Simulation summary

bare NiSi(010), in the setting Pnma, whose b is the shortest axis versus methylated amorphous SiO2 (a model of SiOCH), with 2.8 Si-CH3 and 1.4 OH per nm², initial uptake of tricarbonyl(2,3-dimethylbutadiene)ruthenium with no inhibitor, gas-phase precursor at a pressure of 10 Pa by transition-state theory on optB88-vdW//r²SCAN+rVV10 (no better than guessing on published processes) (remark: r2SCAN+rVV10 missed its lab check on sticking probabilities; first steps on ideal surfaces, not a film's selectivity; one patch of a glass that a learned potential made; the slab has a lower form; the slab may have a lower form; this approach missed its lab check on selectivity; uptake on SiOCH may be too low) -> log10 of the uptake rate on NiSi(010) over that on SiOCH (150 °C) 10.5